Computed values

Tl₂Si₂O₅ [R32] | r²SCAN | mass density 5.73 g/cc | E_compound − E_competing phases 56 meV atom⁻¹ | atomization energy per atom 5.31 eV atom⁻¹
Ag₉Zn₂Si₂ [I4̄3m] | r²SCAN | mass density 8.99 g/cc | E_compound − E_competing phases 110 meV atom⁻¹ | atomization energy per atom 2.84 eV atom⁻¹ | DOS at E_F 0.33 per eV per atom